1. cubic Ca2NiCuH6 (space group Fm-3m): DFT (r2SCAN) calculated density 3.88 g/cm^3, formation energy with respect to competing phases 49 meV per atom, atomisation energy per atom 3.12 eV per atom, DOS at EF 0.13 per eV per atom